{"formula": "NaLiLu₂O₄", "sg": "#160", "xc": "HSE", "E_form [eV per atom]": -2.9}
{"formula": "NiSi2P3", "sg": "Imm2", "xc": "r²SCAN", "E_form [eV per atom]": -0.3}
{"formula": "NaFe₂Ni₃", "sg": "#191", "xc": "r²SCAN", "E_form [eV per atom]": 0.2}
{"formula": "NaSbTeSe", "sg": "Cm", "xc": "HSE06+D3", "E_form [eV per atom]": -0.6}
{"formula": "HfVMo", "sg": "Imma", "xc": "r²SCAN", "E_form [eV per atom]": -0.1}
{"formula": "Cs₃NiO₂(O₂)₂", "sg": "#2", "xc": "r2SCAN+U", "E_form [eV per atom]": -1.1}
{"formula": "NaSrFeRhO6", "sg": "R3", "xc": "r2SCAN+U", "E_form [eV per atom]": -1.7}
{"formula": "CsCrCl₃", "sg": "#139", "xc": "r²SCAN", "E_form [eV per atom]": -1.5}
{"formula": "La₁₀Co₂Si₅", "sg": "#97", "xc": "r²SCAN", "E_form [eV per atom]": -0.5}
{"formula": "Hf₅Ge₃", "sg": "#193", "xc": "r²SCAN", "E_form [eV per atom]": -0.7}
{"formula": "Li₅SCl₃", "sg": "#156", "xc": "r2SCAN+rVV10", "E_form [eV per atom]": -1.9}
{"formula": "NbRuSn", "sg": "#216", "xc": "r²SCAN", "E_form [eV per atom]": -0.2}